Calculated properties

Formula  System  Functional  Remark  Surface-modification-induced change in vacuum level relative to the electrostatic potential at the slab center [eV]
reconstructed clean β-Ga₂O₃(010) surface after replacement of 2.9 O atoms per nm² with 2 Cl each  surface area of 1.37 nm² per cell  RPBE//r²SCAN+rVV10  a rebuilt layer, which a real surface needn't reach  -0.24
initially bare Si(100), with buckled dimers (p(2×2)), after adsorbing 1.7 F per nm²  1.18 nm² cell  RPBE//r²SCAN+rVV10  r2SCAN+rVV10 missed its lab check on level shifts  0.30
reorganized amorphous Ta₂O₅ surface with OH termination after HF adsorption to a coverage of 1.6 nm⁻²  surface area of 1.27 nm² per cell  HSE06//r²SCAN+rVV10  one patch of a glass that a learned potential made  0.56
Si₀.₅Ge₀.₅(100)-2×1 with one H per dimer atom, post-replacement of 0.8 H/nm² with Cl  surface area of 1.23 nm² per cell  RPBE//r²SCAN+rVV10  one random arrangement of the alloy; r2SCAN+rVV10 missed its lab check on level shifts  0.18
a-Si₃N₄ with mixed NH₂/NH termination (restructured, 2.6 NH₂ groups/nm² exchanged for F)  surface area of 1.16 nm² per cell  rev-vdW-DF2//r²SCAN+rVV10  one patch of a glass that a learned potential made  0.78
initially bare bixbyite In2O3(111), after replacing 0.6 O per nm² by S  surface area of 1.78 nm² per cell  HSE06//r²SCAN+rVV10  -  0.17
HF-covered rutile TiO₂(110) (3.5 HF/nm², initially bare)  surface area of 1.15 nm² per cell  RPBE//r²SCAN+rVV10  a rebuilt layer, which a real surface needn't reach; sensitive to the slab's thickness  0.07
clean (100) surface of MgO following HCl adsorption to a coverage of 11.4 molecules/nm²  surface area of 1.41 nm² per cell  RPBE//r²SCAN+rVV10  a rebuilt layer, which a real surface needn't reach  2.97
initially bare monoclinic ZrO₂ (1̄11) surface at a HF coverage of 1.5 nm⁻²  surface area of 1.33 nm² per cell  r²SCAN+rVV10  -  -0.23
hydroxyl-terminated monoclinic-phase HfO₂(1̄11) carrying 2.3 singly coordinated and 2.3 bridging OH groups per nm², after 3.1 OH groups per nm² were each replaced by one Br  surface area of 1.31 nm² per cell  rev-vdW-DF2//r²SCAN+rVV10  -  0.69
F-bearing a-SiO₂ in a rearranged geometry after 1:2 exchange of O for F at 2.8 O sites/nm²  surface area of 1.45 nm² per cell  RPBE//r²SCAN+rVV10  one patch of a glass that a learned potential made  0.03
clean (110) surface of InP following HF adsorption to a coverage of 4.1 molecules/nm²  surface area of 1.47 nm² per cell  HSE06//r²SCAN+rVV10  a rebuilt layer, which a real surface needn't reach; r2SCAN+rVV10 missed its lab check on level shifts  0.18
initially clean Ge(100)-p(2×2) with buckled dimers after adsorption of 7.8 F atoms per nm²  surface area of 1.28 nm² per cell  rev-vdW-DF2//r²SCAN+rVV10  a rebuilt layer, which a real surface needn't reach; r2SCAN+rVV10 missed its lab check on level shifts  1.97
reconstructed hydroxylated (0001) surface of hexagonal La₂O₃ with 5.0 of its OH groups per nm² replaced by bromine  surface area of 1.20 nm² per cell  HSE06//r²SCAN+rVV10  a rebuilt layer, which a real surface needn't reach  2.74
initially bare AlN(10-10), after adsorbing 19.4 F per nm²  0.93 nm² cell  RPBE//r²SCAN+rVV10  a rebuilt layer, which a real surface needn't reach  2.25
GaN(0001), with OH on three in four of the top Ga atoms and H2O on the rest, after adsorbing 7.6 HCl per nm²  1.05 nm² cell  RPBE//r²SCAN+rVV10  a rebuilt layer, which a real surface needn't reach; the polar slab has an unscreened field; the starting surface has a lower form  1.36